Simulation summary

Within LDA, Ca3Ga2O6 (space group I4/mmm) (uniaxially strained by +2% along [100], zero transverse strain) is found to have a calculated energy band gap of 1.4 eV.
Cs3PO2S2 (space group Imm2) was studied in DSH, where its calculated energy band gap equals 5.6 eV.